A neutral selenium vacancy (site 2 of 3) in Cd2HgSe3 [P21, #4] (24-atom supercell) was studied in r2SCAN, where its average outward displacement of the defect's nearest neighbors equals -0.181 Å and its largest displacement of a host atom equals 1.738 Å.
Within r2SCAN, a neutral tin vacancy (site 1 of 2) in SnSi5 [P3m1, #156] (36-atom supercell) is found to have an average outward displacement of the defect's nearest neighbors of -0.651 Å and a largest displacement of a host atom of 0.706 Å.
Within r2SCAN, a neutral Ge vacancy in NbCoGe [F-43m] (48-atom cell) is found to have an average outward displacement of the defect's nearest neighbors of 0.024 Å and a largest displacement of a host atom of 0.036 Å.
Within HSE06, a neutral O vacancy (next to 3 Sc and 1 Y) in Y4Sc2O9 [C2/m] (30-atom cell) is found to have an average outward displacement of the defect's nearest neighbors of 0.000 Å and a largest displacement of a host atom of 0.113 Å.
Within PBEsol, a neutral Ni-on-Pd antisite in MnFePdNi [Cm] (32-atom cell) is found to have an average outward displacement of the defect's nearest neighbors of -0.034 Å and a largest displacement of a host atom of 0.043 Å.
Within r2SCAN, a neutral O vacancy (next to 2 Mo) in Ba2MoO4 [I4/mmm] (35-atom cell) is found to have an average outward displacement of the defect's nearest neighbors of -0.020 Å and a largest displacement of a host atom of 0.066 Å.
A neutral selenium vacancy in BaAu2SiSe4 [I222, #23] (32-atom supercell) was studied in r2SCAN, where its average outward displacement of the defect's nearest neighbors equals -1.094 Å and its largest displacement of a host atom equals 1.888 Å.
A neutral oxygen vacancy in Ba2ScTiO6 [Fm-3m, #225] (30-atom supercell) was studied in r2SCAN, where its average outward displacement of the defect's nearest neighbors equals 0.172 Å and its largest displacement of a host atom equals 0.223 Å.
Within r²SCAN+D3(BJ), a neutral zirconium vacancy in zirconium triiodide [P-31m, #162] (24-atom supercell) is found to have an average outward displacement of the defect's nearest neighbors of -0.093 Å and a largest displacement of a host atom of 0.370 Å.
A neutral rhodium vacancy in LaRh2B2N [I4/mmm, #139] (30-atom supercell) was studied in r2SCAN, where its average outward displacement of the defect's nearest neighbors equals 0.086 Å and its largest displacement of a host atom equals 0.100 Å.
A neutral rubidium vacancy (4-fold site) in Rb3NiO2 [P41212, #92] (24-atom supercell) was studied in r2SCAN, where its average outward displacement of the defect's nearest neighbors equals 0.047 Å and its largest displacement of a host atom equals 3.150 Å.
Within r2SCAN, a neutral yttrium vacancy (18-fold site) in Y3Cu9Al2 [C2/m, #12] (28-atom supercell) is found to have an average outward displacement of the defect's nearest neighbors of -0.017 Å and a largest displacement of a host atom of 0.242 Å.
Within r2SCAN, a neutral Pd vacancy (site 2 of 3) in La2Pd4InGe3 [P-4m2] (30-atom cell) is found to have an average outward displacement of the defect's nearest neighbors of -0.035 Å and a largest displacement of a host atom of 0.131 Å.
Within HSE06, a neutral gallium-on-indium antisite defect in ordered In0.5Ga0.5BN2 [I-42m, #121] (72-atom supercell) is found to have an average outward displacement of the defect's nearest neighbors of -0.134 Å and a largest displacement of a host atom of 0.134 Å.
A neutral nitrogen vacancy (site 1 of 4) in Zr3Nb2CN4 [Cm, #8] (30-atom supercell) was studied in r2SCAN, where its average outward displacement of the defect's nearest neighbors equals 0.032 Å and its largest displacement of a host atom equals 0.063 Å.
Within r2SCAN, a neutral Se vacancy (next to 3 Cu and 1 Pd) in PdCu2Se4 [Imma] (28-atom cell) is found to have an average outward displacement of the defect's nearest neighbors of 0.243 Å and a largest displacement of a host atom of 0.552 Å.